Formula	Case	Method	Remark	Surface stress along the 6.08 Å cell edge (tensile positive) [N/m]	Surface stress perpendicular to the 6.08 Å cell edge (tensile positive) [N/m]	Magnitude of the shear component of the surface stress along the 6.08 Å axis [N/m]
free-standing (001) nanosheet of β-Ga<sub>2</sub>O<sub>3</sub> (C2/m) containing 6 layers of cations	2 oxygen replaced by NH on each side per 37 Å² cell, 2×1 in-plane supercell, Miller indices from a 12.2×3.0×5.8 Å cell	r²SCAN+rVV10	not checked against measurements	3.31	0.83	0.56